1. Ta7Ru6B8 (P6/m): r2SCAN energy of formation -0.71 eV/atom
2. AuAg2TlF8 (P-1, no. 2): r2SCAN energy of formation -1.49 eV/atom
3. AgPdRh2Sc4 (R-3m, no. 166): r2SCAN energy of formation -0.80 eV/atom
4. V2MnO4 (P21/c, no. 14): r2SCAN+U energy of formation -2.35 eV/atom